We ran r2SCAN meta-GGA on La6InSi2 (space group Immm) and found that its mean Bader atomic volume of lanthanum is 30.2 Å^3, its mean Bader atomic volume of indium is 44.2 Å^3 and its mean Bader atomic volume of silicon is 29.1 Å^3. We ran r2SCAN meta-GGA on tetragonal AuPtMg2La (space group I4mm) and found that its mean Bader atomic volume of lanthanum is 22.7 Å^3, its mean Bader atomic volume of magnesium is 6.8 Å^3, its mean Bader atomic volume of platinum is 36.7 Å^3 and its mean Bader atomic volume of gold is 37.0 Å^3. When orthorhombic Pd3SrGe2 (space group Imma) is calculated with r2SCAN meta-GGA, the mean Bader atomic volume of strontium is 18.8 Å^3, the mean Bader atomic volume of palladium is 20.2 Å^3 and the mean Bader atomic volume of germanium is 16.3 Å^3. We ran r²SCAN+rVV10 on monoclinic CuIrSr6 (space group C2/m) and found that its mean Bader atomic volume of strontium is 37.0 Å^3, its mean Bader atomic volume of iridium is 62.7 Å^3 and its mean Bader atomic volume of copper is 54.0 Å^3. When V3SiS6 (space group P63/mcm) is calculated with r2SCAN meta-GGA, the mean Bader atomic volume of silicon is 7.6 Å^3, the mean Bader atomic volume of vanadium is 9.7 Å^3 and the mean Bader atomic volume of sulfur is 21.2 Å^3. We ran r²SCAN+rVV10 on NH4NiWSe4 (space group P1) and found that its mean Bader atomic volume of nitrogen is 15.5 Å^3, its mean Bader atomic volume of hydrogen is 3.3 Å^3, its mean Bader atomic volume of nickel is 13.6 Å^3, its mean Bader atomic volume of tungsten is 16.6 Å^3 and its mean Bader atomic volume of selenium is 32.3 Å^3. We ran r2SCAN meta-GGA on hexagonal Nb3Se3S (space group P6_3/m) and found that its mean Bader atomic volume of niobium is 14.0 Å^3, its mean Bader atomic volume of selenium is 26.3 Å^3 and its mean Bader atomic volume of sulfur is 19.5 Å^3. When tetragonal Al8Au4YSi (space group I4/mmm) is calculated with r2SCAN meta-GGA, the mean Bader atomic volume of yttrium is 16.4 Å^3, the mean Bader atomic volume of gold is 37.2 Å^3, the mean Bader atomic volume of aluminum is 7.8 Å^3 and the mean Bader atomic volume of silicon is 28.4 Å^3. We ran r2SCAN meta-GGA on Ti4IrN2 (space group Cmcm) and found that its mean Bader atomic volume of titanium is 9.5 Å^3, its mean Bader atomic volume of iridium is 25.0 Å^3 and its mean Bader atomic volume of nitrogen is 11.8 Å^3. We ran r2SCAN meta-GGA on trigonal Zn2Pd3Hf (space group P-3m1) and found that its mean Bader atomic volume of hafnium is 12.7 Å^3, its mean Bader atomic volume of palladium is 18.3 Å^3 and its mean Bader atomic volume of zinc is 12.3 Å^3. We ran r2SCAN meta-GGA on tetragonal Ga2Ti6N (space group P4/mmm) and found that its mean Bader atomic volume of titanium is 12.5 Å^3, its mean Bader atomic volume of gallium is 23.5 Å^3 and its mean Bader atomic volume of nitrogen is 11.5 Å^3. We ran r2SCAN meta-GGA on cubic Zn6PtPdBa2 (space group Fm-3m) and found that its mean Bader atomic volume of barium is 28.5 Å^3, its mean Bader atomic volume of palladium is 23.1 Å^3, its mean Bader atomic volume of platinum is 27.1 Å^3 and its mean Bader atomic volume of zinc is 21.1 Å^3. When triclinic C10H10BCl3CuF4N2S2 (space group P-1) is calculated with r²SCAN+rVV10, the mean Bader atomic volume of chlorine is 28.7 Å^3 and the mean Bader atomic volume of fluorine is 16.1 Å^3. We ran r2SCAN meta-GGA on orthorhombic AlAuMgCa (space group Cmc2_1) and found that its mean Bader atomic volume of calcium is 14.9 Å^3, its mean Bader atomic volume of magnesium is 8.9 Å^3, its mean Bader atomic volume of gold is 40.7 Å^3 and its mean Bader atomic volume of aluminum is 22.8 Å^3. We ran r²SCAN+rVV10 on monoclinic Sn2P2O7 (space group C2/c) and found that its mean Bader atomic volume of tin is 22.8 Å^3, its mean Bader atomic volume of phosphorus is 2.8 Å^3 and its mean Bader atomic volume of oxygen is 16.0 Å^3. We ran r2SCAN meta-GGA on AlGe (space group Cmc21) and found that its mean Bader atomic volume of aluminum is 9.6 Å^3 and its mean Bader atomic volume of germanium is 33.5 Å^3. When RbLiSrI4 (space group P21/m) is calculated with r²SCAN+rVV10, the mean Bader atomic volume of rubidium is 30.9 Å^3, the mean Bader atomic volume of lithium is 3.8 Å^3, the mean Bader atomic volume of strontium is 21.3 Å^3 and the mean Bader atomic volume of iodine is 55.5 Å^3. We ran r2SCAN meta-GGA on rhombohedral Ga3KFr2F12 (space group R-3m) and found that its mean Bader atomic volume of francium is 40.6 Å^3, its mean Bader atomic volume of potassium is 18.9 Å^3, its mean Bader atomic volume of gallium is 6.5 Å^3 and its mean Bader atomic volume of fluorine is 14.9 Å^3. We ran r²SCAN+rVV10 on triclinic C26H32N4NiO4P2S4 (space group P-1) and found that its mean Bader atomic volume of sulfur is 30.4 Å^3. We ran r²SCAN+rVV10 on monoclinic AgBaAsS3 (space group C2/m) and found that its mean Bader atomic volume of silver is 20.8 Å^3, its mean Bader atomic volume of barium is 26.9 Å^3, its mean Bader atomic volume of arsenic is 20.2 Å^3 and its mean Bader atomic volume of sulfur is 27.1 Å^3. We ran r2SCAN meta-GGA on La3BeInS7 (space group P63) and found that its mean Bader atomic volume of lanthanum is 21.3 Å^3, its mean Bader atomic volume of beryllium is 2.1 Å^3, its mean Bader atomic volume of indium is 14.0 Å^3 and its mean Bader atomic volume of sulfur is 28.6 Å^3. We ran r2SCAN meta-GGA on orthorhombic PtNi3Si4 (space group Pmm2) and found that its mean Bader atomic volume of nickel is 11.7 Å^3, its mean Bader atomic volume of platinum is 19.0 Å^3 and its mean Bader atomic volume of silicon is 10.9 Å^3. We ran r²SCAN+rVV10 on hexagonal Au3La2As3 (space group P6_3/mcm) and found that its mean Bader atomic volume of lanthanum is 21.4 Å^3, its mean Bader atomic volume of gold is 27.2 Å^3 and its mean Bader atomic volume of arsenic is 26.2 Å^3. When monoclinic RuLiF4 (space group P2_1/c) is calculated with r2SCAN meta-GGA, the mean Bader atomic volume of lithium is 3.0 Å^3, the mean Bader atomic volume of ruthenium is 12.2 Å^3 and the mean Bader atomic volume of fluorine is 12.9 Å^3.